Calculations on CuScAlSe2Te2 (C2) with r2SCAN yield a density of 4.654 g/cm³, a mean distance to the nearest neighbour of 2.461 Å, a lattice constant a of 7.413 Å, a lattice constant b of 12.52 Å, a lattice constant c of 5.545 Å and a β of the conventional cell of 130.5 °.

With r2SCAN, we obtain for PbMgSe2 (P4/mmm) a density of 6.306 g/cm³, a mean distance to the nearest neighbour of 2.947 Å, a lattice constant a of 4.172 Å, a lattice constant c of 5.893 Å and a mean distance from the Mg site to its 6 nearest neighbours of 2.949 Å.

Calculations on PuGa (P4/mmm) with PBEsol (remark: not the ground state) yield a density of 13.18 g/cm³, a mean distance to the nearest neighbour of 2.987 Å, a lattice constant a of 2.987 Å, a lattice constant c of 4.431 Å and a shortest distance from Ga to another atom of 2.987 Å.

Calculations on Sc4IrCoAu2 (R-3m) with PBEsol yield a density of 9.953 g/cm³, a mean distance to the nearest neighbour of 2.791 Å, a lattice constant a of 4.598 Å, a lattice constant c of 22.55 Å and a mean distance from the Au site to its 8 nearest neighbours of 2.817 Å.